Calculated properties

formula, symmetry, case, theory, remark, result
surface-hydroxylated m-HfO2(-111) (2.3 OH_t and 2.3 OH_br per nm²), -, "O atom (bonded to C and Si, and to Hf of the surface; one of 2 alike) of intact adsorbed SiPh(OMe)3, adsorbed at a surface density of 0.76 × 10¹⁴ per cm²", PBEsol ΔSCF on r2SCAN+rVV10 geometries, "its lab check passed, but had no case like this", O 1s XPS peak position on a binding-energy scale zeroed at the adsorbate-free surface's vacuum level and calibrated with one measured line 537.67 eV; E_B(O 1s) − E_B(substrate O 1s) 2.32 eV
Ru, P63/mmc, "randomly placed interstitial H atoms, 6.2 per 100 lattice sites", DFT (PBEsol), -, density of states at the Fermi level 0.84 states/(eV atom)